Computed values

* Sn4CuPd [Fmmm, orthorhombic], neutral Sn vacancy, 24-atom cell, from the pure elements: DFT (r2SCAN) (remark: doubtful) defect formation enthalpy ΔHf 0.18 eV
* (100) CuPtRhNb surface [I-4m2, tetragonal], 7.8 Å film: DFT (r2SCAN) electron work function 4.64 eV
* beta-arsenic telluride, Li substitutional on Te (3-fold site), 1 in 21: hybrid DFT (HSE06) calculated widest DOS gap near the Fermi level EF 0.375 eV, calculated HOMO-LUMO gap 0.000 eV [experiment: undoped As2Te3 (amorphous): optical gap = 0.83 eV (298 K, from (αħω)^1/2 extrapolation)]
* CuIr, thin film exposing the (100) face, about 11 Å thick ({111} on the underlying cubic axes), with Al for the outermost Cu: DFT (PBEsol) average DOS within approximately ±0.2 eV of the Fermi level 0.898 states/eV per atom
* Cu2AgCo3 [Cm, monoclinic], Rh substitutional on Co (next to 4 Ag, 5 Co and 3 Cu), 1 in 18: DFT (PBEsol) lattice parameter along the a axis 13.31 Å, cell parameter along the b axis 2.570 Å, c lattice constant 4.447 Å, mean dopant–neighbour distance over the 12 closest atoms 2.603 Å, lattice volume change on a per-atom basis 0.926 %
* Al9Co2Sr [P6/mmm, hexagonal], Zn substitutional on Co, 1 in 4: SG4 average DOS within approximately ±0.4 eV of the Fermi level 0.307 states/eV per atom
* Mo4Nb [Fmmm, orthorhombic]: DFT-LDA calculated energy band gap 0.00 eV
* CoRuNb, thin film exposing the (11-20) face, about 8 Å thick: DFT (PBEsol) electron work function 4.75 eV
* Mo5W3 [Im-3m, cubic]: BEEF-vdW average DOS within approximately ±0.4 eV of the Fermi level 0.601 states/eV per atom
* Co4AgSe8 [F-43m], (001) surface, 10.0 Å film: hybrid DFT (HSE06) average DOS within approximately ±0.2 eV of the Fermi level 0.347 states/eV per atom
* Pt3Ag5Ta [Imm2, orthorhombic]: PET-OMAD-S (machine-learned potential) bulk modulus B0 160 GPa
* lacroixite (AlNaPO4F), Si substitutional on P, 1 in 4: MS1 total spin moment per cell 1 μB, maximum site-projected spin moment 0.354 μB
* CrZnPO5 [P-1, triclinic], neutral Li interstitial, 32-atom cell, from the pure elements: hybrid DFT (HSE06) (remark: doubtful: it includes the strain energy of another functional's geometry) defect formation enthalpy ΔHf -0.76 eV
* Al2Co3Nb [P4/mmm, tetragonal]: MACE-MPA-0 (machine-learned potential) formation energy per atom -0.43 eV/atom
* InTi2 [I4/mmm, tetragonal], Zr substitutional on Ti, 1 in 18: DFT (r2SCAN) average DOS within approximately ±0.4 eV of the Fermi level 0.855 states/eV per atom
* Mo2S2SeTe [P-6m2, hexagonal], Br substitutional on Se, 1 in 6: HSE06+D3(BJ) calculated widest DOS gap near the Fermi level EF 0.644 eV, calculated HOMO-LUMO gap 0.000 eV